Simulation summary

Q: What does MACE-MPA-0 (machine-learned potential) give for trigonal CuScS2 (space group P3m1, trigonal) (-0.8% [0001] uniaxial strain)?
A: The E_strain is 0.447 meV per atom and the longitudinal stress in uniaxial tension (+) or compression (−) is -0.980 GPa.

Task: estimate the HSE06 hybrid DFT result for an atomically thin sheet of Mo2SSe3 (+4% uniaxial strain along the shortest lattice vector, other dimensions fixed).
Answer: calculated band gap 1.7 eV

Task: estimate the DFT-LDA result for SnSi2CGe2 (space group Imm2) (+2.4% uniaxial strain along [010], other dimensions held).
Answer: average nearest-neighbor distance 2.115 Å, shortest bond length from C to its first coordination sphere 1.891 Å and distance from C to its farthest first-shell neighbor 1.891 Å

Q: What does DFT (PBE) give for trigonal Cu5CaO6 (space group P3m1, trigonal)?
A: The cell volume per atom is 13 Å³ per atom.

Task: estimate the PBE+D3(BJ) result for rhombohedral Cu3NaO2 (space group R-3m, rhombohedral).
Answer: CBM effective mass 2.89 m0

Q: What does r2SCAN meta-GGA give for rhombohedral Ti2FeMnO6 (space group R3, rhombohedral)?
A: The net spin moment is 0.1 μB/atom.

Task: estimate the GFN1-xTB (tight binding) result for orthorhombic SiSn (space group Pmma, orthorhombic) ((001) plane strained biaxially by -1.6%).
Answer: cell volume per atom 27 Å³ per atom

Q: What does DFT (PBEsol) give for NbWCo6 (space group P-6m2) (+2.4% biaxial strain in the (0001) plane, other dimensions held)?
A: The average nearest-neighbor distance is 2.490 Å, the shortest bond length from Nb to its first coordination sphere is 2.575 Å and the distance from Nb to its farthest first-shell neighbor is 2.594 Å.